Calculated properties

trigonal titanium disulfide (P-3m1), freestanding sheet, 1-layer-thick film
functional: PBE+D3(BJ)
work function: 5.72 eV

antimony, thin (0001)-oriented layer, ≈15 Å thick, Sb → Bi substitution at the outermost Sb sites
functional: DFT-PBEsol
work function: 3.74 eV

ZrCuSiAs (P4/nmm), (100) surface, 9.1 Å film
functional: RPBE
work function: 4.36 eV

β-antimony tetroxide(110) surface, film thickness 7.9 Å
functional: rSCAN
work function: 6.60 eV

Pb4SnSe5 (I4/mmm), (100) surface, 6.6 Å film
functional: DFT-PBE
work function: 3.96 eV

WC-type tantalum carbide(11-20) surface (P-6m2), film thickness 10.6 Å
functional: r2SCAN+SOC
work function: 4.13 eV
measured: TaC (Fm-3m): work function 3.8 eV

NiAs-type SnCu(10-10) surface, film thickness 10.6 Å
functional: DFT (r2SCAN)
work function: 4.47 eV

trigonal Pt2NiCuAl5(11-20) surface (P3m1), film thickness 6.1 Å
functional: DFT-PBEsol
work function: 4.65 eV